La3PAs2 in Immm by r2SCAN => lowest ω_opt(Γ) (< 0 if imaginary) 95.19 cm^-1
TaNi5 in Cmmm by HSE12s => lowest ω_opt(Γ) (< 0 if imaginary) 138.1 cm^-1
MgBe₂ZnS₄ in P4̄2m, (001) plane strained biaxially by +2%, remaining dimensions unchanged by HSE06 => lowest ω_opt(Γ) (< 0 if imaginary) 119.0 cm^-1
Pb₄SSe₂Te in R3m, (112̄0) plane strained biaxially by -1.5% by GFN1-xTB (tight binding) => lowest ω_opt(Γ) (< 0 if imaginary) -36.04 cm^-1
Ba2ScSbO6 in Fm-3m by LDA => lowest ω_opt(Γ) (< 0 if imaginary) 124.3 cm^-1
Mg2BrI3 in Pm, -1.5% uniaxial strain along [010] by HSE06+D3 => lowest ω_opt(Γ) (< 0 if imaginary) 64.44 cm^-1
BeZn₂SeTeS in Cm by r2SCAN => lowest ω_opt(Γ) (< 0 if imaginary) 48.42 cm^-1, average electronic part of the relative permittivity 6.371, mean long-wavelength refractive index 2.524
Zr2InN in R-3m by PBEsol => lowest ω_opt(Γ) (< 0 if imaginary) 89.82 cm^-1
hexagonal FeGe in P6/mmm by r2SCAN => lowest ω_opt(Γ) (< 0 if imaginary) 113.7 cm^-1
titanium nitride bromide (TiNBr) in R3̄m, same cell size and shape as ZrNBr by HSE06+D3(BJ) => lowest ω_opt(Γ) (< 0 if imaginary) 83.47 cm^-1
Hg4SnSe5 in I4/mmm by PBEsol => lowest ω_opt(Γ) (< 0 if imaginary) 24.09 cm^-1
TaNbC₂ in I4₁/amd by PBEsol => lowest ω_opt(Γ) (< 0 if imaginary) 156.4 cm^-1, phonon-limited in-plane resistivity ρab at 300 K 17.32 uOhm cm, phonon contribution to the c-axis resistivity at 300 K 19.56 uOhm cm, electron-phonon coupling constant λ 0.793, electron mean free path (EMFP) at 300 K 4.222 nm